## GaAlPoTe4 (I-4)
HSE06 hybrid DFT results
calculated E_g (direct): 2.06 eV

## orthorhombic Ag2MnSnS4 (No. 31)
r2SCAN meta-GGA results
calculated E_g (direct): 1.02 eV

## hexagonal PbF2 (lead difluoride) (No. 189)
r2SCAN+rVV10 results
calculated E_g (direct): 3.55 eV
observed: PbF2 (cubic, Fm-3m): band gap = 5.0 eV

## orthorhombic TlLuF4 (No. 26)
HSE06 hybrid DFT results
calculated E_g (direct): 4.58 eV

## tetragonal BaMg4GeAs2 (No. 123)
HSE06 hybrid DFT results
calculated E_g (direct): 0.87 eV

## monoclinic BaFe4S7 (No. 8)
r2SCAN meta-GGA results
calculated E_g (direct): 0.88 eV

## tetragonal CaTiO3 (calcium titanium oxide) (No. 127)
HSE06 hybrid DFT results
calculated E_g (direct): 3.71 eV
ρ_calc: 4.06 g/cm³
observed: CaTiO3 (Pnma): density = 4 g/cm³; CaTiO3 (orthorhombic perovskite, Pnma): smallest direct gap = 3.5 eV (Gamma-Gamma, approximate)

## scheelite-type lutetium vanadate
HSE06 hybrid DFT results
calculated E_g (direct): 4.17 eV
observed: LuVO4 (I41/amd): band gap = 3.8 eV (single crystal)

## CaTe (F-43m)
HSE06 hybrid DFT results
calculated E_g (direct): 3.97 eV

## monoclinic KAgCu(CN)3 (No. 8)
r2SCAN meta-GGA results
calculated E_g (direct): 3.19 eV

## tetragonal K4ScCr2F12 (No. 109)
r2SCAN meta-GGA results
calculated E_g (direct): 1.18 eV

## Cs2Hg2I5Br (C2)
HSE06 hybrid DFT results
calculated E_g (direct): 3.01 eV